r2SCAN+D4 gives YB (space group No. 166) a crystal density of 4.85 g/cm^3, an E_compound − E_competing phases of 67 meV per atom and a D(EF) of 0.83 per eV per atom.
DFT-HSE06 gives NiSnO₃ (space group No. 33) a net magnetization of 0.00 Bohr magnetons per atom.
r2SCAN+rVV10 gives the (010) surface of CuZn5S5I (space group Pmc21) an IP of 4.53 eV.
r2SCAN+rVV10 predicts that CsNbO₃ (space group No. 99) has a bulk elastic modulus of 74 GPa.
DFT-r2SCAN gives BaSnAs₂ (space group No. 15) a ΔHf of -0.78 eV per atom.
DFT-r2SCAN predicts that the (111) surface plane of CaNi₇Pt₄₈Zn₇Sn (space group No. 216) (remark: on the Ni3Pt12Zn side of (111), O next to Ni and Pt, H to Pt) has a r2SCAN energy of H₂O fragments coadsorbed on neighboring sites of -0.41 eV.
DFT-r2SCAN predicts that the (011̄3) surface plane of ScMo₃ (space group No. 156) has a surface energy σ of 2.40 J m⁻².
DFT-HSE06 gives H₂BPO₅ (space group No. 1) a calculated lowest direct bandgap of 8.84 eV.
r2SCAN+rVV10 predicts that KSnF₃ (space group No. 19) has a calculated energy band gap of 3.69 eV.
DFT-r2SCAN predicts that the (0001) surface plane of Ba₂₃HgSb₈(BO₃)₈ (space group No. 156) (remark: may be polar) has a surface energy σ of 0.64 J m⁻².
DFT-r2SCAN predicts that W₄PtC₃ (space group No. 187) has a net magnetization of 0.00 Bohr magnetons per atom.
DFT-r2SCAN gives the (001) surface plane of Be₂GeSiN₄ (space group No. 121) a surface energy σ of 2.69 J m⁻².
DFT-r2SCAN gives LiMg₃AlTe₅ (space group No. 21) a calculated energy band gap of 2.74 eV.
DFT-r2SCAN predicts that the (110) surface plane of PaPd₆Sn (space group No. 225) has a surface energy σ of 1.41 J m⁻².
DFT-HSE06 gives Ba₂InSbTe₂ (space group No. 62) a ΔHf of -1.32 eV per atom.
DFT-HSE06 gives CuMg₂ScTe₄ (space group No. 82) a calculated energy band gap of 2.60 eV.